Calculated properties

crystal & symmetry & system & theory & remark & result \\
\hline
gaseous MoF5(NiPr2) & - & name: (diisopropylamido)pentafluoromolybdenum & B2GP-PLYP-D3(BJ)//ωB97X-D3(BJ) & not checked against measurements; spin-contaminated & vertical electron detachment energy of the anion 4.12 eV \\
clean GaN(10-10) surface & - & C atom (bonded to H and 2 C; C-C 1.38 to 1.43 Å) of intact adsorbed Pt(MeCp)Me3, surface coverage 1.01 nm⁻² & r²SCAN on r²SCAN+rVV10 geometries & partly dissociated, with a bond stretched by over 18%; at best metastable, as a reacted form is lower & ground-state Bader charge of C -0.03 e; Bader charge of C with the core hole (hole charge included) -1.20 e; Bader electrons gained by the adsorbate upon core-hole creation (overestimates the charge transfer) 0.26 \\
tungsten diselenide (WSe2) & P63/mmc & 2H, relaxed (pure) shear in the (0001)[1-100] system & r²SCAN+rVV10 & this method missed its lab check & theoretical shear strength at the first true-stress peak 0.58 GPa; ideal-strength-to-shear-modulus ratio 0.036 \\
reaction Ru(CH2C(CH)CH2)(CO)3* → Ru(CO)3* + CH2C(CH)CH2* on Ru(0001) precovered with 12.6 O per nm² & - & A = 1.59 nm² & harmonic transition-state theory on r²SCAN+rVV10//rev-vdW-DF2 & the same calculation in rev-vdW-DF2 missed its lab check on clean surfaces' barriers; the barrier may be too high, as the path starts above the reactants' lowest state & log10(k1/s⁻¹), forward step, T = 200 °C -0.3; log10(k1/s⁻¹), forward step, T = 300 °C 2.0; log10(k1/s⁻¹), forward step, T = 400 °C 3.6; log₁₀(k_−1/s⁻¹), reverse step, per site with θ = 1 for each reacting adsorbate, T = 300 °C -5.7 \\
uncovered (111) face of rhodium & - & band of the wag of NH2 bonded to N and Rh (mixed with the bend of NH bonded to N and two Rh; one mode per cell) at the reacting site after the step N2H4 → NHNH2* + H* (N2H4 dissociates at a bond to H), simulation cell of 1.0 nm² & PBEsol & not checked against measurements; the product may have lower forms & out-of-plane IR intensity per cell 21 km/mol \\
amorphous 2:1:2 indium-gallium-zinc oxide & - & O atom (of a hydroxyl; neighbours Zn at 2.06 Å (which has 4 O), In at 2.17 Å (6 O), In at 2.36 Å (4 O); H at 0.993 Å; 0.99 Å from the defect) at interstitial H (charge -1; as a hydroxyl; nearest metals In at 2.6 Å, Zn at 2.6 Å, Zn at 2.6 Å, In at 2.7 Å and In at 2.8 Å) & LAK ΔSCF on r²SCAN geometries & a learned potential made the glass; it may ionize in a larger cell; metals trap two of the electrons, and in HSE06 such forms are almost never as stable as charge +1; without the cell's charged background, about 0.2 eV higher per unit of positive charge & O 1s binding energy relative to the average for oxygen in the defect-free film 0.96 eV \\
ZnTe & F-43m & Al on Zn's site next to interstitial H, charge 0, C3v symmetry, local vibrational mode: the 2nd highest of 3, a bend or wag of H across its bond to Al, 2-fold degenerate & PBEsol at r²SCAN's lattice & - & harmonic frequency calculated in the 64-atom host supercell with one k-point 671 cm^-1 \\
bare monoclinic HfO2(-111) & - & C atom (in C2H6N; bonded to 3 H and N; one of 2 alike) of the adsorbed product of the step ZrCp(NMe2)3 → Zr(C5H5)(NMe2)2* + NMe2*, coverage 0.76 per nm² & HSE06 ΔSCF on r²SCAN+rVV10 geometries & its lab check passed, but had no case like this; the product may have lower forms & C 1s core ionization energy (relative to the vacuum level of the surface with no adsorbate, calibrated using one experimental peak) 290.30 eV \\